HSE06//r2SCAN+rVV10 run on mixed Cl/F-terminated Si(100)-(2×1), made from the one-Cl-per-dimer-atom surface by replacing 3.4 Cl per nm² with F, reaction Cl(surface) + HF(g) → F(surface) + HCl(g), A = 1.18 nm² per surface cell (remark: r2SCAN+rVV10 missed its lab check on metals) finished: mean reaction energy (from zero up to this coverage) = -0.20 eV, mean reaction energy (from 1.7 per nm² up to this coverage) = -0.20 eV